{"formula": "amorphous In-Ga-Zn oxide (In:Ga:Zn = 1:1:4)", "case": "Zn atom (bonded to 5 O at 1.96 to 2.18 Å), defect-free, quenched sample 4", "xc": "r2SCAN with semicore states", "remark": "such values missed their lab check; a learned potential made the glass", "QCC C_Q for Zn-67 [MHz]": -18.9}
{"formula": "zircon (ZrSiO4)", "case": "Y on the Zr site (Y_Zr), minimum-energy configuration at every charge state", "xc": "HSE", "remark": "not checked against measurements", "algebraically smallest eigenvalue of P_ij, the elastic dipole tensor, in the -1 charge state with E_F at the valence-band edge (positive if the crystal expands) [eV]": 11.8, "intermediate principal value of the elastic dipole tensor (positive = expansive) for charge state -1, Fermi level at the VBM [eV]": 11.8, "largest elastic dipole eigenvalue at charge -1, Fermi energy at the valence-band maximum (positive if the lattice expands) [eV]": 12.9}
{"formula": "bixbyite In2O3", "sg": "Ia-3, no. 206", "case": "N in an interstitial position (N_i), minimum-energy configuration at every charge state", "xc": "HSE", "remark": "the supercell may bias an open shell's anisotropy; not checked against measurements", "ΔE_form at ε_vol = -1.5% (hydrostatic), q = +2, E_F at VBM [meV]": 203, "ΔE_form at ε_vol = +1.5% (hydrostatic), q = +2, E_F at VBM [meV]": -201, "ΔE_f at -2% biaxial strain in the (001) plane, lowest-energy defect orientation, q = +2, E_F = E_VBM [meV]": 150, "ΔE_f at +2% biaxial strain in the (001) plane, lowest-energy defect orientation, q = +2, E_F = E_VBM [meV]": -407, "formation enthalpy change of the defect in charge state +2 with uniaxial loading along [110] to -1% strain, preferred orientation, Fermi energy at the valence-band edge [meV]": -3, "formation enthalpy change of the defect in charge state +2 with uniaxial loading along [110] to +1% strain, preferred orientation, Fermi energy at the valence-band edge [meV]": -83}
{"formula": "the reaction Si(CH3)(OCH(CH2N(CH3)2)(CH3))* → dmap* + SiCH3* on Cu(111)", "case": "dmap: 1-dimethylamino-2-propoxide", "xc": "RPBE//rev-vdW-DF2", "remark": "not checked against measurements", "Δ_rE for separately adsorbed species [eV]": 0.78}
{"formula": "6-atom Mo cluster on bare C54-TiSi2(001)", "case": "best structure from the search, no reaction with the substrate", "xc": "r2SCAN+rVV10", "remark": "this method missed its lab check; rests on an intact structure that is metastable against reacting with the surface; the thin slab distorts; the surface is metastable, as it has a lower form", "energy per atom to break the cluster up completely into isolated adatoms on the surface [eV]": 0.82, "E_(N−1) + E_1 − E_N (adsorbed clusters and isolated adatom) [eV]": 0.70, "formation energy per metal atom (reference: bulk metal) [eV]": 1.30, "cluster binding energy per atom with respect to atoms in vacuum (> 0 if bound) [eV]": 4.69, "energy required to break up into separate 4- and 2-atom clusters on the surface [eV]": 0.71, "energy required to break up into separate 3- and 3-atom clusters on the surface [eV]": 1.63}
{"formula": "near-interfacial V_O defect with one N atom added, a-HfO2 on a-In2O3", "case": "1.3 Å into the a-In2O3 from interface 1", "xc": "HISS", "remark": "one site in one model; a metastable level in HSE06; the glass itself may hold the carrier; the same calculation in HSE06 missed its lab check", "thermodynamic transition level ε(0/-1) relative to the valence band maximum of amorphous In2O3 [eV]": 2.70}
{"formula": "amorphous TiO2 with 4.1 OH per nm²", "case": "reaction [C2H5O]* + MoO2Cl2 → Cl* + [C2H5O]MoO2Cl at a full inhibitor layer of ethanol (bound by EtOH + OH* → C2H5O* + H2O; 4.1 per nm²), less one molecule per cell,, 1.46 nm² cell", "xc": "optB88-vdW//r2SCAN+rVV10", "remark": "not checked against measurements; one patch of a glass that a learned potential made", "overall reaction energy, separated reactants to separated products [eV]": 0.13}
{"formula": "Ta_2/ML-WSe2 (ML = monolayer)", "case": "best structure from the search, no reaction with the substrate", "xc": "GGA-PBEsol", "remark": "the same calculation in r2SCAN+rVV10 missed its lab check; rests on an intact structure that is metastable against reacting with the surface; the flat form isn't level", "energy per atom to break the cluster up completely into isolated adatoms on the surface [eV]": 1.56, "E_(N−1) + E_1 − E_N (adsorbed clusters and isolated adatom) [eV]": 3.11, "formation energy per metal atom (reference: bulk metal) [eV]": 5.02, "cluster binding energy per atom with respect to atoms in vacuum (> 0 if bound) [eV]": 3.91}
{"formula": "clean cobalt (0001) surface", "case": "MoOF4 adsorbed, cell footprint 0.84 nm²", "xc": "transition-state theory on optB88-vdW//r2SCAN+rVV10", "remark": "not checked against measurements; the adsorbed molecule has a nearly broken bond", "Arrhenius activation energy E_a,des for desorption of the intact molecule, T = 250 °C [eV]": 1.13, "base-10 logarithm of the rate constant for desorption of the intact molecule in s⁻¹ at 150 °C": 3.6, "base-10 logarithm of the rate constant for desorption of the intact molecule in s⁻¹ at 250 °C": 6.2, "base-10 logarithm of the rate constant for desorption of the intact molecule in s⁻¹ at 350 °C": 8.0, "base-10 logarithm of the rate constant for desorption of the intact molecule in s⁻¹ at 450 °C": 9.2}
{"formula": "SiO2 on Si(110)", "case": "Si atom (bonded to 4 Si at 2.35 to 2.44 Å; 1.4 Å from the defect's centre; 0.8 Å into the Si from the interface) at an O vacancy (charge 0; 0.2 Å into the amorphous SiO2 from the interface) in a stack", "xc": "PBEsol ΔSCF on HSE06 geometries", "remark": "atoms' shifts narrowly missed their lab check; one small model of the interface; the frozen core made Si's shifts 12% too large in test molecules", "Si 2p XPS chemical shift from the mean binding energy inside the defect-free silicon [eV]": 0.07, "Si 2p core-level shift in the initial-state approximation, relative to the average for atoms inside the silicon in the absence of the defect [eV]": -0.03, "Si 2p final-state shift, referenced to the mean peak position in the interior of the pristine Si [eV]": 0.10}
{"formula": "gaseous Ga(AsH3)⁺", "case": "singlet, cation of: (arsine)gallium", "xc": "ωB97X-D3(BJ)", "vibrational zero-point energy [eV]": 0.655, "lowest harmonic vibrational wavenumber [cm⁻¹]": 145, "harmonic wavenumber of the highest-frequency mode [cm⁻¹]": 2359}
{"formula": "FeSi-type RuSi", "sg": "P213", "case": "interstitial Cr", "xc": "r2SCAN with HSE06 band edges", "remark": "a lower state may be missing; a further charge may be stable; this method missed its lab check", "lowest stable charge state [e]": 1}
{"formula": "Zr5Sb3Se", "sg": "P63/mcm, no. 193", "case": "r²SCAN geometry", "xc": "LAK + Boltzmann transport with a constant mean free path", "remark": "not checked against measurements", "Δρ_⊥/ρ_0 (orbital, averaged over three axes, Bλ = 100 T·nm) [%]": 5.0, "Δρ_⊥/ρ_0 (orbital, averaged over three axes, Bλ = 1000 T·nm) [%]": 93, "longitudinal orbital MR ratio [ρ(B) − ρ(0)]/ρ(0) at Bℓ = 100 T nm, three-axis mean [%]": 2.7, "longitudinal orbital MR ratio [ρ(B) − ρ(0)]/ρ(0) at Bℓ = 1000 T nm, three-axis mean [%]": 33}
{"formula": "the gas-phase reaction CH3CH(CH3)NCHCHNH → CH3CHCH3 + NHCHCHN", "xc": "a collision-limit estimate on ωB97M-V//PBE0-D3(BJ) with Lindemann falloff", "remark": "not checked against measurements", "log10 of the upper-bound first-order rate constant (s⁻¹) at 300 °C under 100 Pa of N2": -8.8}
{"formula": "gaseous PbI4⁻", "case": "doublet, anion of: lead tetraiodide", "xc": "ωB97X-D3(BJ)", "net atomic charge of lead in the Hirshfeld scheme [e]": 0.23, "Hirshfeld charge on each I atom [e]": -0.31, "Hirshfeld spin on Pb": 0.12, "Hirshfeld spin population on each I atom": 0.22}
{"formula": "amorphous SiC:H with a hydrogen content of 42 at.% (simulation cell Si40C44H60)", "case": "one NO molecule, in the limiting constriction of one cell, whose centre lies 1.61 Å from the nearest atom of the undistorted network, shortest contact 1.92 Å for N···H", "xc": "r2SCAN+rVV10", "remark": "not checked against measurements; the glass is a bond-switching model; the search can miss sites where the gas takes an electron or reacts; for the intact gas, which may also react with the glass", "gas permeation barrier, taken as the maximum insertion energy along the easiest path through the glass with respect to the free gas [eV]": 0.74, "activation energy for diffusion, from the most stable site to the top of the easiest path through the glass [eV]": 0.98, "change in the permeation barrier due to zero-point motion [eV]": 0.05}
{"formula": "cubic Y2O3", "sg": "Ia-3", "case": "interstitial O, charge +1, spin 1/2, about C1 symmetry, nucleus: O with 1 O at 1.32 Å and 3 Y at 2.29 to 2.97 Å, part of the defect and with the most spin", "xc": "HSE", "¹⁷O HFC principal value A_ii (lowest in magnitude) [MHz]": 47.6, "¹⁷O principal hyperfine coupling constant (middle by magnitude) [MHz]": 49.9, "oxygen-17 hyperfine interaction tensor eigenvalue farthest from zero [MHz]": -232, "core-polarization contribution to the ¹⁷O isotropic hyperfine coupling constant [MHz]": 77.7}
{"formula": "clean α-Al2O3(0001)", "case": "C atom (in C4H12NSi; bonded to 3 H and Si; C-Si 1.84 Å) of the adsorbed product of the step SiMe2(NMe2)2 → SiMe2(NMe2)* + NMe2*, adsorbed at an areal density of 0.73/nm²", "xc": "PBEsol ΔSCF on r2SCAN+rVV10 geometries", "remark": "not checked against measurements; the product may have lower forms", "C 1s binding energy shift relative to C bonded to 3 H and one Si in gas-phase SiMe2(NMe2)2 [eV]": -0.99}
{"formula": "single Cu atom adsorbed on Pd(110)", "xc": "transition-state theory on RPBE with PBEsol's prefactor", "remark": "the same calculation in r2SCAN+rVV10 missed its lab check on barriers; the slab's magnetism may be an artefact; the prefactor is assumed, and may be tenfold off", "rate constant k_ex(25 °C) per path for exchange with a surface atom [s⁻¹]": 31000, "rate constant k_ex(100 °C) per path for exchange with a surface atom [s⁻¹]": 1.2e+06, "rate constant k_ex(250 °C) per path for exchange with a surface atom [s⁻¹]": 7.9e+07, "rate constant k_ex(400 °C) per path for exchange with a surface atom [s⁻¹]": 8.1e+08}
{"formula": "pseudomorphic Re overlayer on Ir(110)", "case": "2 atomic layers", "xc": "r2SCAN+rVV10", "Φ [eV]": 4.70, "closest film–substrate contact to Ir, first film layer [angstrom]": 2.68, "Bader charge per atom in the first layer [e]": 0.33, "layer-resolved Hirshfeld spin moment per atom of the top layer, absolute value [Bohr magnetons]": 0.00, "d-band centre of the outermost atomic layer, referenced to the Fermi energy [eV]": -0.81}
{"formula": "polar Pca2₁ Hf0.5Zr0.5O2 with cation-site La and anion-site F fractions of 12.5% and 6.25% respectively", "case": "zero stress, one Hf14Zr14La4O60F4 SQS supercell, best unconstrained minimum-energy path found for switching 32 f.u.", "xc": "HSE06 on r2SCAN+rVV10 geometries", "remark": "not checked against measurements", "ferroelectric switching barrier [meV per formula unit]": 36.7}
{"formula": "bare Ru(0001)", "case": "reaction Hf(NMe2)4 → Hf(NMe2)3* + NMe2* (Hf(NMe2)4 = tetrakis(dimethylamido)hafnium) at a full inhibitor layer of iodoethane (bound by EtI → C2H4* + I* + ½ H2; 2.5 per nm²), 1.57 nm² cell", "xc": "r2SCAN+rVV10", "remark": "not checked against measurements; from a constrained structure, not a true saddle; the inhibitors move aside, over an unknown barrier", "energy of the transition state with respect to the separated reactants [eV]": 0.98, "energy barrier with respect to the adsorbed state [eV]": 1.99, "ΔE_TS = E_TS(with inhibitor) − E_TS(without inhibitor), best site on each surface [eV]": 4.18}
{"formula": "SiO2 (amorphous, surface OH: 4.1 nm⁻²)", "case": "gain peak (mostly the Si-H stretch of SiH3 bonded to O; the 3rd highest in wavenumber of 3 such) in the infrared difference spectrum (after less before, reacting groups only, field normal to the surface, 20 cm-1 line width) of the step O-H* + SiH3(NiPr2) → O-SiH3* + HNiPr2, cell covering 1.5 square nanometres", "xc": "r2SCAN+rVV10", "remark": "not checked against measurements; one small patch, and a learned potential made the glass; the product may have lower forms", "IR intensity gained per cell (single-line equivalent at equal height) [km/mol]": 6.2}
{"formula": "TiAlN2", "sg": "I41/amd, no. 141", "case": "one H atom captured by the N monovacancy", "xc": "r2SCAN+rVV10 on rescaled r2SCAN geometries", "remark": "not checked against measurements", "log10 of the vacancy concentration per host atom required to trap 50% of the H at 100 °C": -35.9, "log10 of the vacancy concentration per host atom required to trap 50% of the H at 400 °C": -20.0, "log10 of the vacancy concentration per host atom required to trap 50% of the H at 800 °C": -12.6}